Computed values

With HISS, we obtain for the oxygen-vacancy–fluorine complex near the interface of SiO2-capped polar Al0.25Ga0.75N (1.0 Å into the amorphous SiO2 from interface 1, the metal face, (0001), of Al0.25Ga0.75N against SiO2) (remark: one site in one model; a metastable level in HSE06; the same calculation in HSE06 missed its lab check) a +1/0 trap level above the Al0.25Ga0.75N valence band edge of 4.25 eV and a 0/-1 trap level above the Al0.25Ga0.75N valence band edge of 3.74 eV.